DFT results

Calculations on a (111) film of Hf2Co6B (about 9 Å thick (on the ordered crystal's own axes), with Ni for the outermost Co) with PBEsol+DMFT yield a max. long-lived d moment (PM state) of 0.240 Bohr magnetons, a max. instantaneous d moment of 1.413 Bohr magnetons and a quasiparticle mass enhancement of 1.491.